Calculated properties

TaNi5 (Cmmm), -1.5% biaxial strain in the (001) plane
functional: r2SCAN
minimum optical phonon frequency ω_min at the Γ point (imaginary modes negative): 149.6 1/cm

Mg4RbP2As (No. 123), +2.4% strain applied along the [100] axis
functional: LDA
remark: without LO-TO splitting
highest Γ-point phonon frequency: 359 1/cm

OsSi4As4 (No. 1), fixed OsSi4P4 cell
functional: vdW-DF2
calculated Eg: 1.36 eV

CdFrCl3 (No. 221), +1.5% shear deformation between [110] and [001]
functional: PBEsol
strain energy Es: 0.279 meV atom⁻¹
shearing stress: 0.215 GPa

CdSb2 (No. 98), (110) biaxial strain, ε = +1.5%
functional: SG4
density of electronic states g(E) within roughly 0.2 eV on either side of the Fermi level: 0.135 states/eV per atom
strain energy Es: 3.061 meV atom⁻¹
direction-averaged in-plane stress σip (positive for tension): 1.111 GPa

BaTiO3 (Amm2), +1.5% shear strain between [010] and [001]
functional: rSCAN
calculated Eg^dir: 3.066 eV
lab value: unstrained BaTiO3 (P4mm): smallest direct gap 3.05 eV (298 K, optical absorption)

Fe2Pb2OS2F2 (No. 139)
functional: PBEsol+DMFT
calculated Eg: 1.37 eV

WRu3Co2 (P-6m2)
functional: HISS
remark: doubtful
volume: 13.9 Å3/atom

AuAg3Ca2 (No. 166), fixed Ca2Pd3Au cell
functional: HSE06
minimum optical phonon frequency ω_min at the Γ point (imaginary modes negative): 63.66 1/cm

TiAg3F7 (No. 160), -2% strain applied along the [11-20] axis
functional: TASK
calculated Eg: 2.77 eV

Cd4SSeTe2 (No. 160), (0001) biaxial strain, ε = -1%
functional: Stillinger-Weber (force field)
volume: 29.5 Å3/atom

Cd3HgS4 (No. 160)
functional: PET-MAD-S 1.6+D3(BJ) (machine-learned potential)
E_f: -0.71 eV atom⁻¹

CaSb2 (No. 11)
functional: r2SCAN
remark: doubtful: this method may have relaxed the cell to another structure than the given one
density of electronic states g(E) within roughly 0.2 eV on either side of the Fermi level: 0.111 states/eV per atom

ZnHg4S2Se3 (No. 44)
functional: TASK
calculated Eg: 0.48 eV

InSc3N4 (No. 47), (010) biaxial strain, ε = -1.2%
functional: PET-OMat-S+D3(BJ) (machine-learned potential)
minimum optical phonon frequency ω_min at the Γ point (imaginary modes negative): 142.2 1/cm

InTmGd (No. 194)
functional: PBEsol
ρ: 8.913 g/cm^3
average nearest-neighbour interatomic distance: 3.165 Å
unit-cell parameter a: 5.325 Å
unit cell dimension c: 6.691 Å
mean nearest-neighbour (NN) distance of thulium for a coordination number of 11: 3.472 Å
mean nearest-neighbour (NN) distance of gadolinium for a coordination number of 11: 3.356 Å